Calculated properties

When Na4HgP2(11-20) (space group R-3m, #166) (7.5 Å slab) is calculated with DFT (PBEsol), the surface energy is 0.42 J/m².